Simulation summary

- SrZn₄Ge₃ (space group P4/mmm): PET-MAD-S 1.6 (machine-learned potential) bulk modulus 62 GPa
- PoSbBr (space group P3m1): LDA bulk modulus 36 GPa
- BaInAlTe₄ (space group P4/nbm): SevenNet-l3i5 (machine-learned potential) bulk modulus 22 GPa
- Sc₆SiSe₃S₂ (space group C2/m): PBEsol bulk modulus 93 GPa
- CoPt₃Cu₂ (space group Pmm2): EAM (force field) bulk modulus 189 GPa
- GaAlS₃ (space group Pnma): PET-OMat-S (machine-learned potential) bulk modulus 40 GPa
- Al₂InAs₃ (space group Cmc2₁): PBEsol bulk modulus 67 GPa
- PdNi₄S₈ (space group F4̄3m): PBEsol bulk modulus 86 GPa
- BiI₂Br (space group P1): PET-OMAD-S+D3(BJ) (machine-learned potential) bulk modulus 16 GPa
- PrY₃Cu₈P₈ (space group I4mm): PET-OMat-S (machine-learned potential) bulk modulus 105 GPa
- ScAg₅ (space group F4̄3m): PET-MAD-S 1.6 (machine-learned potential) bulk modulus 81 GPa
- VZn₃Ga₃ (space group R3̄m): LDA bulk modulus 121 GPa
- Ti2Co3Al2 (space group R3m): EAM (force field) (remark: doubtful: it relaxed to a cell whose proportions differ from the given one's by over 8%) bulk modulus 114 GPa
- ordered Cd₀.₂Hg₀.₈Te (space group Imm2): Stillinger-Weber (force field) bulk modulus 42 GPa
- Sc₂PtPdGa₄ (space group Amm2): PBEsol bulk modulus 126 GPa
- HgVO₃ (space group P1̄): PET-MAD-S 1.6+D3(BJ) (machine-learned potential) bulk modulus 53 GPa
- K₂SrCdBi₂ (space group P4̄m2): PBEsol bulk modulus 19 GPa
- IrNi₂CuAl₄ (space group Pmm2): PBEsol bulk modulus 179 GPa
- NbFe₄Pt₅ (space group P4/mmm): MACE-MPA-0 (machine-learned potential) bulk modulus 217 GPa
- RbAgCl₃ (space group C2/c): r2SCAN bulk modulus 15 GPa
- LaMn₂GeSi (space group I4mm): SevenNet-0 (machine-learned potential) bulk modulus 95 GPa
- Y6GaSn2 (space group P-62m): PBEsol bulk modulus 61 GPa
- Ti₄Fe₂As₃ (space group Amm2): r2SCAN bulk modulus 147 GPa
- Nb₄InC₂Se (space group P6̄m2): PBEsol bulk modulus 183 GPa